mBEEF gives a neutral Pd-on-Ag antisite defect (Pd<sub>Ag</sub>) (13-fold site) in Ag<sub>7</sub>Pd<sub>2</sub> (space group P-62m) (27-atom host supercell, Ag-rich regime) (remark: doubtful: it includes the strain energy of another functional's geometry) an energy of formation of -0.04 eV.

PBEsol gives ordered NbMo<sub>1.5</sub>W<sub>0.5</sub>CrN<sub>2</sub> (space group I4mm) a net magnetization of 0.27 μB/atom.

PBEsol gives Zn substituting for B in Tl3BO3 (space group P63/m) (1 in 4) a substitutional energy of 4.24 eV.

PBEsol gives the (010) surface of Cs2PdS2 (space group Cmc21) (12.5 Å film) a conduction band minimum below the vacuum level of 2.08 eV.

PET-MAD-S 1.6 (machine-learned potential) gives the neutral S vacancy (V<sub>S</sub>) in K<sub>2</sub>HSBr (space group P2<sub>1</sub>/m) (40-site supercell, all Δμ = 0 relative to the elemental phases) an energy of formation of 2.46 eV.

r2SCAN gives ordered Cd<sub>0.4</sub>Hg<sub>0.6</sub>S<sub>0.4</sub>Te<sub>0.6</sub> (space group R3m) a cell volume per atom of 31.3 Å^3/atom.

r²SCAN+SOC gives an In atom occupying a Ge lattice site (In<sub>Ge</sub>) (site 3 of 3) in AgPt<sub>3</sub>Sr<sub>2</sub>Ge<sub>4</sub> (space group C222) (1 in every 12 substituted) a density of electronic states g(E) within roughly 0.4 eV on either side of the Fermi level of 0.418 states/eV per atom.

PBEsol predicts that CuGeNO (space group Pmc2<sub>1</sub>) has a cell volume per atom of 13.2 Å^3/atom.

rVV10 gives Sn<sub>2</sub>NbS<sub>6</sub> (space group P-31m) a C<sub>33</sub> of 33.30 GPa, a C<sub>44</sub> of 9.63 GPa and an isotropic Poisson ratio (VRH) of 0.271.

r2SCAN predicts that a B atom occupying an Al lattice site (B<sub>Al</sub>) in copper aluminate spinel (1 in every 16 substituted) has an a of 8.057 Å and a change in average atomic volume of -0.561 %.

PET-MAD-S 1.6 (machine-learned potential) gives a Pt atom occupying a Pd lattice site (Pt<sub>Pd</sub>) (site 3 of 4) in BiPd<sub>2</sub>O<sub>4</sub> (space group P-1) (1 in every 8 substituted) a substitutional energy of -0.02 eV.

rMS-RPBEl gives CrRbF<sub>6</sub>(11-20) surface (space group R-3) (thickness t = 3.8 Å) (remark: doubtful: it includes the strain energy of another functional's geometry) a specific surface energy of 0.00 J/m².

HSE06 gives the (100) surface of YScInN3 (space group P4/nmm) (9.9 Å film) a VBM depth below vacuum of 4.17 eV.

HSE06 gives a thin (100)-oriented layer of Mo<sub>4</sub>W<sub>4</sub>Nb<sub>3</sub> (approximately 14 Å thick, indexed in the ordered unit cell, with Ta on the outermost W sites) a density of electronic states g(E) within roughly 0.2 eV on either side of the Fermi level of 0.675 states/eV per atom.

r²SCAN+rVV10 gives a Ti atom occupying a Ni lattice site (Ti<sub>Ni</sub>) in NiLaO<sub>3</sub> (space group R-3c) (1 in every 8 substituted) a density of electronic states g(E) within roughly 0.4 eV on either side of the Fermi level of 0.077 states/eV per atom, a spin polarisation in the vicinity of the Fermi level of 83.64 %, a net spin magnetic moment per cell of 8 μB and a max. atomic spin moment m<sub>s</sub> of 1.387 μB.

r2SCAN gives the (100) surface of CeIr2Ge2 (space group P4/nmm) (8.4 Å film) a net magnetization of 0.07 μB/atom.